Na2Cd3S4 (sodium cadmium sulfide) (space group P-43m, no. 215) by DFT (PBEsol) -> frequency of the lowest Γ-point optical mode (negative values denote imaginary frequencies) 54.98 1/cm, average ε∞ 5.364
Zn2SeTe (space group Pm), -2.25% biaxial strain in the (001) plane, other dimensions held by r2SCAN meta-GGA -> theoretical direct gap Eg,dir 1.602 eV [experiment: unstrained ZnSe0.5Te0.5 (alloy, F-43m): band gap = 2.12 eV]
In4P3As (space group Amm2, no. 38) by HSE06@PBE -> theoretical band gap 0.75 eV
Li2AgF3 (lithium silver fluoride) (space group P6_3/mcm, no. 193) by PET-MAD-S 1.6 (machine-learned potential) -> Voigt–Reuss–Hill shear modulus 17.94 GPa, polycrystalline Young's modulus (Hill) 49.28 GPa, E − E(P-3m1) 68.37 meV atom⁻¹, Poisson's ratio (Hill) 0.374
TiPtSi (titanium platinum silicide) (space group F-43m, no. 216), -1.6% isotropic strain within the (001) plane by PBE0 -> theoretical direct gap Eg,dir 3.229 eV
Mn-Fe-Pt compound MnFePt2 (space group Pmmm, no. 47), -1.6% strain applied along the [010] axis by DFT (PBE) -> magnetic moment 0.00 μB/atom
Ag3SBr (space group R3, no. 146) by DFT (PBEsol) -> conduction-band effective mass 0.21 m_e
TiNbN2 (space group C2/m), +0.75% uniaxial strain along [010] by vdW-DF-cx -> density of states N(E) averaged over approximately EF ± 0.2 eV 0.410 states/eV per atom
K5NCl2 (space group P4/mmm, no. 123) by DFT (PBE) -> average volume per atom 32.5 Å³ per atom
In2PAs (space group P-4m2, no. 115) by HSE06 hybrid DFT -> theoretical direct gap Eg,dir 0.648 eV
W2MoSi6 (space group C222), -1% biaxial strain in the (001) plane by DFT (PBEsol) -> average volume per atom 13.1 Å³ per atom
Sn3SiC4 (space group P-43m), +1% biaxial strain in the (001) plane by DFT (PBEsol) -> average volume per atom 14.5 Å³ per atom
ZnGe2O3, 2D form by DFT-LDA -> CBM depth below vacuum 2.80 eV
RbZnScN2 (rubidium zinc scandium nitride) (space group P-4m2, no. 115) by B3LYP -> theoretical band gap 2.10 eV
HfNb2MoN4 (hafnium niobium molybdenum nitride) (space group P2/m, no. 10), +2% isotropic strain within the (001) plane by DFT (PBEsol) -> maximum first-shell bond length around niobium 2.242 Å, lattice strain perpendicular to the (001) planes -0.921 %
Bi5SbSe4Te5 (space group P3m1) by r²SCAN+D3(BJ) -> cell length a 4.266 Å, c lattice constant 30.27 Å, crystal density 7.383 g/cm^3, avg. NN distance rNN 2.991 Å